DFT results

[RPBE ΔSCF on r2SCAN+rVV10 geometries] Mo(110)-(2×1)-O (θ = 1/2, 3-fold hollow sites), surface Mo atom (bonded to 2 O and 10 Mo, and to O and C of the adsorbate; 1.0 Å below the adsorbate-free surface's top heavy atom) beside intact adsorbed W(CO)6, surface concentration Γ = 0.89 nm⁻² (remark: its lab check passed, but had no case like this; at best metastable, as a reacted form is lower): core-level Mo 3d5/2 binding energy (from the Fermi level, calibrated to one measured line) = 228.34 eV, core-level Mo 3d5/2 binding-energy shift (relative to the substrate's own line) = 0.45 eV